Simulation summary

Calculations on Sr2AgAuPd2Si4 (C222) with MS1 yield a computed bandgap of 0.00 eV. Calculations on Ca3La2 (R-3m) (pressure: 8 GPa) with SOGGA yield a computed bandgap of 0.00 eV. Calculations on Ca2Co3Au (R-3m) ((10-10)-plane biaxial strain: +1%) with r²SCAN yield a computed bandgap of 0.00 eV. With HSE, we obtain for CsPbBr3 (R-3c) ((0001)-plane biaxial strain: -3%) a computed bandgap of 2.43 eV. With LDA, we obtain for Y2Se3 (P21/m) (at the lattice parameters of Bi2Se3) a computed bandgap of 1.26 eV. With HSE, we obtain for TiMo4Al3 (I4/mmm) a computed bandgap of 0.00 eV. Calculations on TiNiB4 (Cmmm) with HSE yield a computed bandgap of 0.00 eV. Calculations on FeCr2S4 (C2/m) (pressure: 6 GPa) with HSE03 yield a computed bandgap of 0.00 eV. Calculations on SrCdZn2Sn (Imm2) with GGA-PBEsol yield a computed bandgap of 0.00 eV. Calculations on AgCl (P63/mmc) with LDA yield a computed bandgap of 0.61 eV. As measured, AgCl (Fm-3m) has a band gap of 3.25 eV. With r²SCAN+D3(BJ), we obtain for TiPt2S3Se3 (Cm) a computed bandgap of 0.71 eV. With HSE, we obtain for Eu3Sn2Se2Te3 (R3m) a computed bandgap of 0.66 eV. With r²SCAN+D3(BJ)-ATM, we obtain for Ag2VPO6 (C2/m) (pressure: 4 GPa) a computed bandgap of 1.95 eV. With HISS+SOC, we obtain for PtS (P42/m) ((001) biaxial strain, ε∥ = +1.5%, ε⊥ = 0) a computed bandgap of 1.84 eV. As measured, PtS (tetragonal, B17, P42/mmc) has a band gap of 0.64 eV (polycrystal, thermal gap, p-type). Calculations on GaBAsSb (I212121) with LDA yield a computed bandgap of 0.30 eV. Calculations on Sr3Sc2O5Se (P4/mmm) with r²SCAN yield a computed bandgap of 3.68 eV.